Simulation summary

Compound, Symmetry, Functional, Result
ScPd4, Imma, DFT-r2SCAN, bulk resistivity times mean free path along the axis where the product is largest 21.3 ×10⁻¹⁶ Ω m²
Tm2Zn17, No. 166, DFT-r2SCAN, bulk resistivity times mean free path along the axis where the product is largest 20.2 ×10⁻¹⁶ Ω m²
Pd5Zn6, No. 71, DFT-r2SCAN, bulk resistivity times mean free path along the axis where the product is largest 16.6 ×10⁻¹⁶ Ω m²
CaIrIn4, No. 63, DFT-r2SCAN, bulk resistivity times mean free path along the axis where the product is largest 23.0 ×10⁻¹⁶ Ω m²
Zr2AlGe3, Amm2, DFT-r2SCAN, bulk resistivity times mean free path along the axis where the product is largest 38.0 ×10⁻¹⁶ Ω m²
HoCo2In, No. 51, DFT-r2SCAN, bulk resistivity times mean free path along the axis where the product is largest 102 ×10⁻¹⁶ Ω m²
ScAgZn11, No. 12, DFT-r2SCAN, bulk resistivity times mean free path along the axis where the product is largest 16.1 ×10⁻¹⁶ Ω m²
SrCa2Zn2, No. 65, DFT-r2SCAN, bulk resistivity times mean free path along the axis where the product is largest 29.9 ×10⁻¹⁶ Ω m²
ScPd5Ag2, No. 139, DFT-r2SCAN, bulk resistivity times mean free path along the axis where the product is largest 21.9 ×10⁻¹⁶ Ω m²
MnPd4Al, No. 65, DFT-r2SCAN, bulk resistivity times mean free path along the axis where the product is largest 24.6 ×10⁻¹⁶ Ω m²
Cr2Fe3Al3, No. 71, DFT-r2SCAN, bulk resistivity times mean free path along the axis where the product is largest 83.8 ×10⁻¹⁶ Ω m²
BaTl4, No. 12, DFT-r2SCAN, bulk resistivity times mean free path along the axis where the product is largest 37.2 ×10⁻¹⁶ Ω m²
Ni2RhCu5, No. 12, DFT-r2SCAN, bulk resistivity times mean free path along the axis where the product is largest 18.4 ×10⁻¹⁶ Ω m²
NbPt4Zn3, No. 123, DFT-r2SCAN, bulk resistivity times mean free path along the axis where the product is largest 12.5 ×10⁻¹⁶ Ω m²
Ba2Au4In3Sb, No. 115, DFT-r2SCAN, bulk resistivity times mean free path along the axis where the product is largest 52.7 ×10⁻¹⁶ Ω m²
Sr2FePdO6, No. 148, r2SCAN+U, bulk resistivity times mean free path along the axis where the product is largest 48.8 ×10⁻¹⁶ Ω m²; current spin polarisation P -99 %
Pd3S, No. 82, DFT-r2SCAN, bulk resistivity times mean free path along the axis where the product is largest 50.4 ×10⁻¹⁶ Ω m²
Cu5Ga, No. 12, DFT-r2SCAN, bulk resistivity times mean free path along the axis where the product is largest 7.84 ×10⁻¹⁶ Ω m²
ScTiPd4Al2, No. 123, DFT-r2SCAN, bulk resistivity times mean free path along the axis where the product is largest 13.9 ×10⁻¹⁶ Ω m²
Mg6AgIn2, No. 189, DFT-r2SCAN, bulk resistivity times mean free path along the axis where the product is largest 17.7 ×10⁻¹⁶ Ω m²
UTaB4, No. 191, DFT-r2SCAN, bulk resistivity times mean free path along the axis where the product is largest 35.6 ×10⁻¹⁶ Ω m²
Ba2Cu2In, Cmmm, DFT-r2SCAN, bulk resistivity times mean free path along the axis where the product is largest 24.0 ×10⁻¹⁶ Ω m²
BaRu2Ge2, No. 70, DFT-r2SCAN, bulk resistivity times mean free path along the axis where the product is largest 97.6 ×10⁻¹⁶ Ω m²
La2Ag2Sn, No. 127, DFT-r2SCAN, bulk resistivity times mean free path along the axis where the product is largest 25.0 ×10⁻¹⁶ Ω m²